Within r²SCAN+rVV10, amorphous Si oxynitride with 87% N (remark: a learned potential made the glass; this method failed its lab check; its conductivities tend to be low) is found to have an Allen–Feldman thermal conductivity κAF at T = 600 K of 1.80 W/m-K.
a-Hf16.2La13.6Al7O63.2 was studied in r²SCAN+rVV10 (remark: a learned potential made the glass), where its density equals 7.177 g/cc, its elastic modulus (E) equals 109.182 GPa, its mean cationic coordination number ⟨CN⟩ equals 6.147, its average bond length equals 2.233 Å and its formation energy per atom (E_form) equals -3.676 eV/atom.